Simulation summary

We ran DD-r2SCAN on Hf on Al's site next to Zr on Al's site in alpha-Al2O3 (R-3c) (in its lowest form at each charge) (remark: not checked against measurements) and found that its relaxation volume (charge +1, Fermi level at the valence band top) is 21.7 Å³ and its relaxation volume (charge +1, Fermi level at the conduction band bottom) is 29.8 Å³. When the band of the antisymmetric C-H stretch of CH3 bonded to O (6 modes per cell) at the reacting site after the step Si-H* + Hf(OMe)4 → Si-Hf(OMe)3* + MeOH on Si(100)-(2×1), with one H on each dimer atom (1.2 nm² cell) is calculated with DFT-PBEsol (remark: not checked against measurements; the product may have lower forms), the infrared intensity (per cell, field normal to the surface) is 45 km/mol. We ran CCSD(T)//ωB97X-D3(BJ) on the gas-phase dissociative ionization e⁻ + ScCl2(NMe2) → ScCl(NMe2) + Cl⁺ + 2 e⁻ (remark: not checked against measurements) and found that its thermochemical threshold energy at 0 K is 18.34 eV. When an H atom (neighbours Ga at 1.70 Å (which has 4 O), In at 1.99 Å (5 O); nearest O at 2.50 and 2.50 Å) at an O vacancy holding one H (charge -1; as H on metal; the missing O was bonded to 3 In and 1 Ga; nearest metals Ga at 1.8 Å, In at 2.2 Å, In at 2.4 Å, In at 2.7 Å and Ga at 2.8 Å) in amorphous In-Ga oxide (In:Ga = 1:2) is calculated with HSE06 on r2SCAN geometries (remark: such values missed their lab check, which had only other elements; a learned potential made the glass; metals trap two of the electrons, and in HSE06 such forms are almost never as stable as charge +1; includes a lasting rearrangement of the glass), the quadrupole coupling C_Q of ²H is 0.071 MHz and the field-gradient asymmetry η is 0.08. We ran r2SCAN on HSE06 geometries on a Fe dopant on a Ga site adjacent to a Mg dopant on a Ga site in beta-gallium(III) oxide (C2/m) (charge -1, spin 5/2, on the Ga site with 6 O at a mean 2.00 Å and the Ga site with 6 O at a mean 2.00 Å, about C1 symmetry, nucleus: O with 1 Ga at 1.81 Å, 1 Fe at 1.89 Å and 1 Mg at 2.04 Å, 1.89 Å from the atom with the most spin) and found that its quadrupole coupling eQVzz/h of ¹⁷O is -3.80 MHz and its net spin on the atom (in its Voronoi cell) is 0.208 electrons. We ran RPBE//r2SCAN+rVV10 on the etch step (*Si)3CH + Br(g) → (*Si)3C• + HBr(g) (Br• taking H) on 4H-SiC(000-1):H (1 ML, one H per top C atom) (0.98 nm² surface cell) (remark: r2SCAN+rVV10 missed its lab check on barriers; no saddle was found; on the hexagonally stacked one of this polytype's two terraces; semilocal DFT tends to lower or remove radicals' barriers; the gas has taken charge in one state, which semilocal DFT tends to put too low) and found that its activation barrier (from the adsorbed state) is 1.14 eV. We ran RPBE on an ordinary Si–O bond near the interface between the SiO2 film and the polar surfaces of 4H-SiC (1.7 Å into the amorphous SiO2 from interface 1, the Si face, (0001), of 4H-SiC against SiO2, total charge 0, reaction: among the atoms of Si-O + HF, a step that breaks F-H and forms Si-F and O-H) (remark: one path at one site in one model; not checked against measurements) and found that its energy of the initial state relative to the neutral site alone and HF in the gas is 1.01 eV and its energy of the final state relative to the neutral site alone and HF in the gas is 1.74 eV. When the gas-phase reaction MoCp2 + Si(NH2)(OSiH3)3 → MoH(NHSi(OSiH3)3)Cp2 (second reactant: a molecular model of an amino group on oxide; surface modeled: silicon oxynitride) is calculated with transition-state theory with Eckart tunneling on PW6B95-D3(BJ)//ωB97X-D3(BJ) (remark: not checked against measurements; needs a change of spin, so may be far slower; another path, which needs no crossing of spins, may set the rate), the log10 of the rate constant in cm³ molecule⁻¹ s⁻¹ (100 °C, singlet path, high-pressure limit) is -21.1, the log10 of the rate constant in cm³ molecule⁻¹ s⁻¹ (200 °C, singlet path, high-pressure limit) is -20.4, the log10 of the rate constant in cm³ molecule⁻¹ s⁻¹ (300 °C, singlet path, high-pressure limit) is -20.0 and the log10 of the rate constant in cm³ molecule⁻¹ s⁻¹ (400 °C, singlet path, high-pressure limit) is -19.6. We ran PBEsol on HSE06 geometries on a vacant B site adjacent to H at an interstitial site in boron nitride (F-43m) (charge +1, spin 3/2, about C3v symmetry, nucleus: B with 4 N at 1.53 to 1.57 Å, 1.53 Å from the atom with the most spin, mean of 3 alike) (remark: a state with opposed spins is lower; not HSE06's ground state; not a gapped ground state in this method) and found that its isotropic ¹¹B hyperfine coupling a is -4.72 MHz, its axial ¹¹B hyperfine coupling b (A∥ = a + 2b) is 0.77 MHz, its quadrupole coupling eQVzz/h of ¹¹B is 0.33 MHz and its net spin on the atom (in its Voronoi cell) is 0.000 electrons. We ran DD-RSH-CAM on a Re dopant on a Zn site in ordered ZnSe0.25S0.75 (P-43m) (ordered alloy) (remark: spin-orbit coupling matters here, and is left out; less sure for a partly filled d or f shell) and found that its transition level above valence band (0/-1) is 3.53 eV and its transition level below conduction band (0/-1) is 0.17 eV. When a surface Zn atom (bonded to 3 O, and to N of the adsorbate; 1.2 Å below the adsorbate-free surface's top heavy atom; one of 2 alike) beside intact adsorbed SiMe2(NMe2)2 on hydroxylated wurtzite ZnO(0001) surface with 5.6 OH per nm² in bridge sites (surface coverage 0.92 nm⁻²) is calculated with HSE06 ΔSCF on r2SCAN+rVV10 geometries (remark: its lab check passed, but had no case like this; the slab has an unscreened polarization field; the slab's own field lowers the top's lines by roughly 0.2 eV against the substrate's; its calibration, in a metal, may not carry over; a bond of the surface opens), the core-level Zn 2p3/2 binding energy (from the vacuum level of the adsorbate-free surface, calibrated to one measured line) is 1024.30 eV. When Ni(cyclo[C(CHCH3)CHCHCHCH]) adsorbed on Al-terminated Ni2Al3(10-11) is calculated with RPBE//rev-vdW-DF2 (remark: the same calculation in rev-vdW-DF2 missed its lab check), the formation energy (against Ni(s), CH4(g) and H2(g)) is 6.57 eV. When the band of the torsion of OH bonded to Si (one mode per cell) at the reacting site after the step O-SiMe3* + ZrCl4 → O-ZrCl3* + SiMe3Cl (earlier: SiMe3(NMe2) binds at O-H and loses NMe2 as HNMe2) on α-cristobalite SiO2(101) slab bearing 4.9 single silanols (≡Si-OH) per square nanometer of surface (cell area 1.6 nm²) is calculated with DFT-PBEsol (remark: not checked against measurements; the product may have lower forms; rough, from few k-points), the infrared intensity (per cell, summed over both in-plane directions) is 110 km/mol. When a Sr dopant on a Hf site adjacent to a Ta dopant on a Hf site in baddeleyite-type hafnia (charge 0, spin 1/2, about C1 symmetry, nucleus: O with 2 Hf at 2.03 to 2.09 Å, 1 O at 2.08 Å and 1 Sr at 2.37 Å, with the most spin) is calculated with r2SCAN on HSE06 geometries (remark: in a test radical the isotropic part was over 25% off the all-electron value), the isotropic ¹⁷O hyperfine coupling a is -82.0 MHz and the axial ¹⁷O hyperfine coupling b (A∥ = a + 2b) is -85.3 MHz. We ran HSE06 ΔSCF on r2SCAN+rVV10 geometries on a surface F atom (bonded to Al, and to Ga of the adsorbate; 0.1 Å below the adsorbate-free surface's top heavy atom; one of 2 alike) beside reacted GaMe3 (split into C2H6Ga (on Al and F) and CH3 (on Al)) on AlN(0001) with 0.75 F per top-layer Al atom (surface coverage 1.00 nm⁻²) (remark: its lab check passed, but had no case like this; the slab has an unscreened polarization field; the slab's own field lowers the top's lines by roughly 0.55 eV against the substrate's; other products may be lower) and found that its core-level F 1s binding energy (from the vacuum level of the adsorbate-free surface, calibrated to one measured line) is 692.13 eV. We ran RPBE//rev-vdW-DF2 on the reaction N2H4* → 2 NH2* on Ru(0001) precovered with 1.3 cod per nm² (1.59 nm² cell, cod: 1,5-cyclooctadiene) and found that its activation barrier from the adsorbed reactant is 0.26 eV and its reverse activation barrier from the separately adsorbed products is 1.93 eV. When a Cl atom (bonded to La of the surface; accepting 4 H bonds from O) of reacted SiCl4 (split into Cl3Si (on O) and Cl (on La)) on hydroxylated hexagonal La2O3(0001), with 10.0 OH per nm² (coverage 0.83 per nm²) is calculated with r2SCAN on r2SCAN+rVV10 geometries (remark: one of several forms of this termination; the surface is metastable, as it has a lower form; other products may be lower), the Bader charge of Cl (ground state) is -0.78 e. When dangling bond on a silicon atom with two Si and one O nearest neighbors, in the vicinity of the HfSiO4/Si(001) interface (0.7 Å into the Si from interface 1, the upper (001) face of Si against HfSiO4, total charge 0, reaction: Si• + H2O → Si-OH + H) is calculated with r2SCAN + harmonic transition-state theory (remark: one path at one site in one model; the released atom ends up bonded, not free; more than one step, with one saddle converged; only H's modes are counted; no tunnelling; not checked against measurements), the kinetic isotope effect on the reverse rate, hydrogen over deuterium (at 125 °C) is 2.3 and the kinetic isotope effect on the reverse rate, hydrogen over deuterium (at 400 °C) is 1.8. When an O atom (bonded to 3 In and 1 Zn; 3.08 Å from the defect) at interstitial H (charge -1; as a hydroxyl; nearest metals Zn at 2.4 Å, Zn at 2.7 Å, Zn at 2.7 Å, In at 2.8 Å and In at 2.9 Å) in amorphous In-Zn-O with In:Zn = 2:1 is calculated with DFT-r2SCAN (remark: such values missed their lab check; a learned potential made the glass; it may ionize in a larger cell; metals trap two of the electrons, and in HSE06 such forms are almost never as stable as charge +1; includes a lasting rearrangement of the glass), the quadrupole coupling C_Q of ¹⁷O is 2.70 MHz and the field-gradient asymmetry η is 0.30. When CH2CCHCCH2 adsorbed on Al/Cu-terminated η2-CuAl(001) (axes b < c < a) is calculated with optB88-vdW//rev-vdW-DF2 (remark: the same calculation in rev-vdW-DF2 missed its lab check), the formation energy (against CH4(g) and H2(g)) is 5.27 eV. When a Cl atom (bonded to Si of the surface) of reacted BCl3 (split into BCl2 (on N) and Cl (on Si)) on bare β-Si3N4 (10-10) surface (surface coverage 0.76 nm⁻²) is calculated with PBEsol ΔSCF on r2SCAN+rVV10 geometries (remark: its lab check passed, but had no case like this; other products may be lower), the core-level Cl 2p3/2 binding energy (from the vacuum level of the adsorbate-free surface, calibrated to one measured line) is 205.27 eV. When the ligand transfer F* + CCl4 → Cl* + CFCl3, which hands Cl to a top Hf atom (originally bonded to 6 F) on HfF4 (amorphous) (1.39 nm² surface cell) is calculated with transition-state theory on RPBE//r2SCAN+rVV10 (remark: r2SCAN+rVV10 missed its lab check on barriers; one site of one small amorphous model; the saddle may be that of another motion), the log10 of the rate of crossing the barrier in s⁻¹ (from the gas at 1 Torr, per free site, 150 °C) is -13.4, the log10 of the rate of crossing the barrier in s⁻¹ (from the gas at 1 Torr, per free site, 250 °C) is -10.5 and the log10 of the rate of crossing the barrier in s⁻¹ (from the gas at 1 Torr, per free site, 350 °C) is -8.6. We ran DFT-r2SCAN on an O atom (bonded to 1 In, 2 Ga and 1 Zn at 1.87 to 2.57 Å) in amorphous 2:1:3 indium-gallium-zinc oxide (non-defective cell, melt-quench realization 6) (remark: such values missed their lab check; a learned potential made the glass) and found that its quadrupole coupling C_Q of ¹⁷O is 3.25 MHz and its field-gradient asymmetry η is 0.81. We ran DFT-r2SCAN on a freestanding (111) thin film (t = 1.18 nm) of molybdenum (Im-3m) (slab of 13 atomic layers, ordered Cl adlayer (5.8 atoms/nm²) on the top surface, 300 K, transport along [1-21]) (remark: not checked against measurements) and found that its ballistic conductance per width (Fermi level shifted by -0.2 eV) is 6.55 G₀/nm, its ballistic conductance per width (Fermi level shifted by -0.1 eV) is 6.15 G₀/nm, its ballistic conductance per width (Fermi level shifted by +0.1 eV) is 6.65 G₀/nm and its ballistic conductance per width (Fermi level shifted by +0.2 eV) is 4.89 G₀/nm. When O interstitial near the amorphous HfO2/amorphous Al2O3 interface (inside the amorphous HfO2 film, 5.8 Å off interface 1, +2 state bonded to 3 hafnium and 1 oxygen, -2 state bonded to 4 hafnium) is calculated with HISS (remark: one site in one model; a metastable level in HSE06; the same calculation in HSE06 missed its lab check), the transition level above valence band of amorphous HfO2 (+2/+1) is 1.78 eV and the transition level above valence band of amorphous HfO2 (+1/0) is 1.37 eV. When an In atom (bonded to 4 O at 2.05 to 2.11 Å) in amorphous 4:1:1 indium-gallium-zinc oxide (non-defective cell, melt-quench realization 7) is calculated with HSE06 on r2SCAN geometries (remark: such values missed their lab check, which had only other elements; a learned potential made the glass), the quadrupole coupling C_Q of ¹¹⁵In is -231 MHz. We ran ωB97M-V//ωB97X-D3(BJ) on gaseous BMe2(CH2SiMe3) (name: dimethyl(trimethylsilylmethyl)borane) and found that its C 2p share of the orbital emptied by vertical ionization is 68 %, its Si 3p share of the orbital emptied by vertical ionization is 10 %, its H 1s share of the orbital emptied by vertical ionization is 9 %, its B 2p share of the orbital emptied by vertical ionization is 8 % and its root-mean-square radius of the orbital emptied by vertical ionization is 2.1 Å. When 5-atom Bi cluster on a free-standing MoS2 monolayer with 1/16 of the top-layer S atoms removed (best structure from the search, no reaction with the substrate) is calculated with r2SCAN+rVV10 (remark: this method missed its lab check; each separated part has a vacancy of its own), the binding energy per atom against isolated adatoms (positive if bound) is -0.61 eV, the energy to detach one atom as an isolated adatom is -0.41 eV and the energy to split into adsorbed clusters of 3 and 2 atoms is 1.60 eV. When the gas-phase dissociation VO(OEt)3⁻ → VO(OEt)2 + OEt⁻ is calculated with ωB97M-V//ωB97X-D3(BJ) (remark: not checked against measurements), the dissociation energy at 0 K is 3.48 eV. When a shorted capacitor of wurtzite Al0.67Sc0.33N (0001) between Ru(0001) electrodes (8 cation planes thick, ordered alloy with zigzag chains of the rarer cation, hcp Ru strained to fit the film, abrupt single-domain model, with 1/3 N removed for each outermost cation at its top interface, polarized toward the top interface) is calculated with TASK on r2SCAN+rVV10 geometries (remark: the same calculation in HSE06 missed its lab check), the electron barrier (interface that the polarization points away from) is 1.77 eV, the electron barrier (interface that the polarization points toward) is 1.14 eV, the hole barrier (interface that the polarization points away from) is 2.08 eV and the hole barrier (interface that the polarization points toward) is 2.70 eV. When interstitial Ti in amorphous HfO2 (averaged over cells with only the lowest-energy site of each counted) is calculated with DD-PBE0 on r2SCAN geometries (remark: not checked against measurements; a learned potential made the glass; an electronic state is unsure), the transition level above valence band (+3/+2) is 4.14 eV. When a F dopant on an O site adjacent to a Si dopant on an In site in c-indium(III) oxide (charge +2, C1 symmetry, local vibrational mode: the 5th highest of 5, in a phonon gap) is calculated with DFT-r2SCAN (remark: its lab check passed, but had no case like this; may lie within the host's longitudinal optical band), the isotope shift of the harmonic wavenumber (³⁰Si in place of ²⁸Si at the defect's Si) is -0.5 cm-1.